Computed values

Cl on O's site in amorphous In-Ga-Zn oxide (In:Ga:Zn = 2:1:2); hybrid DFT (HSE06) (remark: a learned potential made the glass; not checked against measurements; a lower hop is often missed; one hop doesn't show how mobile it is; the sites that gave a value needn't be typical); standard deviation over sites of the lowest single-hop barrier (charge +1, Cl moves to another place) 0.53 eV
amorphous In-Ga-Zn oxide (In:Ga:Zn = 5:1:6), Zn atom (neighbours O at 1.93, 1.95 and 1.96 Å; H at 1.73 Å; nearest metal Zn at 3.00 Å; 1.73 Å from the defect) at an O vacancy holding one H (charge -1; as H on metal; the missing O was bonded to 2 In and 2 Zn; nearest metals Zn at 2.0 Å, In at 2.0 Å, Zn at 2.2 Å, In at 2.4 Å and Zn at 3.1 Å); DFT (r2SCAN) (remark: such values missed their lab check; a learned potential made the glass; it may ionize in a larger cell; metals trap two of the electrons, and in HSE06 such forms are almost never as stable as charge +1); quadrupole coupling C_Q of ⁶⁷Zn 20.0 MHz; field-gradient asymmetry η 0.10
amorphous In-Ga-Zn-O (In:Ga:Zn = 2:1:1), Ga atom (bonded to 5 O; 3.44 Å from the defect) at interstitial H (charge -1; as H on metal; nearest metals In at 1.8 Å, In at 2.1 Å, In at 2.8 Å, Ga at 3.1 Å and In at 3.2 Å); HSE06 on r2SCAN geometries (remark: such values missed their lab check; a learned potential made the glass; usually not the lowest form at this charge); quadrupole coupling C_Q of ⁷¹Ga -12.7 MHz
amorphous gallium zinc oxide with an atomic Ga:Zn ratio of 2:1, Ga atom (bonded to 4 O; 3.20 Å from the defect) at an O vacancy (charge 0; the missing O was bonded to 2 Ga and 1 Zn; nearest metals Ga at 1.5 Å, Ga at 1.6 Å, Zn at 2.4 Å, Zn at 3.1 Å and Ga at 3.2 Å); LAK on r2SCAN geometries (remark: such values missed their lab check; a learned potential made the glass); quadrupole coupling C_Q of ⁷¹Ga 18.9 MHz
α-quartz SiO2 (#154), S(O)-Ga(Si) associate, charge +2, C1 symmetry, local vibrational mode: the only one, mainly a stretch of O-S, in a phonon gap; DFT (r2SCAN) (remark: its lab check passed, but had no case like this; may lie within the host's longitudinal optical band); isotope shift of the harmonic wavenumber (³⁴S in place of ³²S at the defect's S) -6.6 cm-1
gas-phase ligand exchange Ru(CH3)Cp(CO)2 + AlCl3 → RuCpCl(CO)2 + Al(CH3)Cl2; ωB97X-D3(BJ); Ru-C distance (reacting bond in the first reactant) 2.12 Å; Ru-C Mayer bond order (reacting bond in the first reactant) 0.94; Hirshfeld charge on the Ru in the first reactant 0.33 e; Al-Cl distance (reacting bond in the second reactant) 2.07 Å; Al-Cl Mayer bond order (reacting bond in the second reactant) 1.27; Hirshfeld charge on the Al in the second reactant 0.54 e
bulk PdCl2 (Pnnm), etch reaction PdCl2(s) + PEt3(g) → PdCl2(PEt3)(g); RPBE//r2SCAN+rVV10 (remark: only r2SCAN+rVV10 has a lab check's verdict); overall reaction energy per atom removed -1.15 eV
pre-abstraction complex for Al(CH3)3 + Br → Al(CH2)(CH3)2 + HBr (gas phase), doublet state; ωB97M-V//ωB97X-D3(BJ) (remark: not checked against measurements); enthalpy at 298 K relative to the separated reactants -120.6 kJ/mol